- Pt<sub>3</sub>TeS<sub>5</sub>, neutral S-site vacancy (V<sub>S</sub>) (site 3 of 5) in a sheet, supercell of 27 atoms: r²SCAN+D3(BJ)-ATM+SOC calculated widest gap near the Fermi level 0.533 eV, calculated gap between filled and empty levels 0.533 eV
- (1 0 0)-oriented SnScBa surface in P4/nmm, tetragonal, 5.0 Å thick layer: DFT (r2SCAN) surface energy 0.73 J/m2
- CuFeHf<sub>2</sub> in P4/mmm, tetragonal: DFT (r2SCAN) energy of formation -0.14 eV/atom
- CrMgP<sub>2</sub>O<sub>7</sub> in C2, monoclinic, neutral O-site vacancy (V<sub>O</sub>) (site 3 of 4), supercell of 33 atoms: PBEsol+DMFT largest lasting moment of a d shell in the paramagnet 3.930 μB, largest instantaneous moment of a d shell 3.969 μB
- BiZrHf in I4mm, tetragonal: r²SCAN+SOC volume 23.1 Å³/atom
- (0001)-oriented NiLi<sub>2</sub>O<sub>2</sub> surface in P-3m1, trigonal, 9.9 Å thick layer: LDA+U+SOC electron affinity 1.24 eV
- Co<sub>8</sub>Ir<sub>3</sub>Fe<sub>3</sub> in Cmmm, orthorhombic: DFT (r2SCAN) net moment 1.85 μB/atom
- GaIn<sub>2</sub>NaI<sub>4</sub> in P2/m, monoclinic: GW (G0W0 from r²SCAN) calculated widest gap near the Fermi level 2.186 eV, calculated gap between filled and empty levels 2.186 eV
- AgNiCa<sub>2</sub>C in P4/mmm, tetragonal: DFT (LDA) density of states within about 0.4 eV of the Fermi level 0.399 states/eV per atom
- Ni<sub>2</sub>Pt<sub>5</sub>Si in Pbam, orthorhombic: DFT (LDA) density of states within about 0.4 eV of the Fermi level 1.205 states/eV per atom, spin polarisation near the Fermi level -7.03 %, largest spin moment on one atom 0.159 μB
- SnOsNbLi in F-43m, cubic: vdW-DF3-opt1 (remark: doubtful: it includes the strain energy of another functional's geometry) energy of formation -0.31 eV/atom
- InMnF3 in Ama2, (100) surface, 8.1 Å film: TASK (remark: not the ground state) largest spin moment on one atom 4.656 μB
- Ru8GeSi7 in P4/mmm, Sb substituting for Si (site 5 of 5), 14.3% Sb: LAK density of states within about 0.4 eV of the Fermi level 0.246 states/eV per atom
- AlGa<sub>5</sub>PSb<sub>5</sub> in P1, triclinic, Sn-for-Sb substitution (Sn<sub>Sb</sub>) (site 5 of 5), sublattice concentration 1/10: DFT (r2SCAN) lattice constant a 4.248 Å, lattice constant b 7.391 Å, lattice constant c 11.31 Å, mean distance from the doped site to its 4 nearest neighbours 2.604 Å, change in volume per atom -0.126 %
- Sn<sub>3</sub>InLa<sub>12</sub> in P4/mmm, tetragonal, As-for-Sn substitution (As<sub>Sn</sub>) (site 1 of 2), sublattice concentration 1/6: r²SCAN+rVV10 density of states within about 0.4 eV of the Fermi level 1.126 states/eV per atom
- hexagonal K3Bi in P63/mmc, (0001) surface, 5.4 Å film: DFT (r2SCAN) surface energy 0.20 J/m2
- Sc<sub>6</sub>As<sub>4</sub>TeS in C2/m, monoclinic: DFT (LDA) volume 19.5 Å³/atom
- Cd<sub>5</sub>S<sub>2</sub>Te<sub>3</sub> in Imm2, orthorhombic: DFT (PBEsol) volume 30.0 Å³/atom
- BaSr4Ca8 in C2/m, (100) surface, 6.3 Å film: DFT (PBEsol) density of states within about 0.2 eV of the Fermi level 1.382 states/eV per atom
- (1 0 0)-oriented Ru<sub>2</sub>YbGe<sub>2</sub> surface in I4/mmm, tetragonal, 10.5 Å thick layer: HSEsol (remark: doubtful) density of states within about 0.2 eV of the Fermi level 0.312 states/eV per atom
- Hf<sub>10</sub>Ge<sub>7</sub> in P-31m, trigonal, neutral Hf-site vacancy (V<sub>Hf</sub>) (site 3 of 3), 34-atom host supercell, Ge-rich regime: hybrid DFT (HSE06) (remark: doubtful: it includes the strain energy of another functional's geometry) defect formation energy 1.91 eV
- Cu<sub>3</sub>AsS<sub>4</sub> in Pmn2<sub>1</sub>, orthorhombic, Mg-for-As substitution (Mg<sub>As</sub>), with 12.5% magnesium: OFR2 calculated gap between filled and empty levels 0.000 eV
- (0 0 1)-oriented Ca<sub>3</sub>Sr<sub>2</sub>Ba<sub>2</sub> surface in P-1, triclinic, 17.4 Å thick layer: r²SCAN+SOC work function 2.67 eV
- Bi<sub>4</sub>Au<sub>2</sub>Rh in C2/m, monoclinic, neutral Au-site vacancy (V<sub>Au</sub>) (next to 6 Bi and 2 Rh), supercell of 28 atoms: DFT (r2SCAN) density of states within about 0.4 eV of the Fermi level 0.469 states/eV per atom
- As1 Bi1 Cl2 Te2 in Cm: rVV10 hole mass (harmonic mean over directions) 0.556 m_e, energy of mixing from TeAsCl and TeBiCl in the P63mc structure 3.170 meV/atom
- La<sub>5</sub>Si<sub>2</sub>Te in Fmmm, orthorhombic: MN15-L density of states within about 0.4 eV of the Fermi level 1.153 states/eV per atom
- Ga<sub>4</sub>Ir<sub>2</sub>RuSr in R-3m, rhombohedral, Au-for-Ru substitution (Au<sub>Ru</sub>), sublattice concentration 1/4: hybrid DFT (HSE06) density of states within about 0.4 eV of the Fermi level 0.250 states/eV per atom
- (1 0 0)-oriented GaNa<sub>5</sub>Ge<sub>2</sub> surface in P2<sub>1</sub>/m, monoclinic, 11.1 Å thick layer: hybrid DFT (HSE06) (remark: doubtful: the gap is so narrow that the bands may be crossed or inverted) calculated smallest direct gap 0.666 eV
- Pd<sub>4</sub>Mo in I4/m, tetragonal, neutral Pd on the Mo site (Pd<sub>Mo</sub>), 30-atom host supercell, Pd-rich regime: hybrid DFT (HSE06) (remark: doubtful: it includes the strain energy of another functional's geometry) defect formation energy -0.46 eV
- (11-20)-oriented GaZnTi surface in P-6m2, hexagonal, 8.4 Å thick layer: DFT (r2SCAN) calculated band gap 0.00 eV
- Sn<sub>3</sub>Pb<sub>2</sub>Cd<sub>3</sub>S<sub>8</sub> in Pmm2, orthorhombic: PET-OMat-S (machine-learned potential) energy of formation -0.45 eV/atom
- (1 0 1)-oriented Ca<sub>3</sub>Sr<sub>4</sub> surface in I4/mmm, tetragonal, 9.1 Å thick layer: optB88-vdW density of states within about 0.2 eV of the Fermi level 1.331 states/eV per atom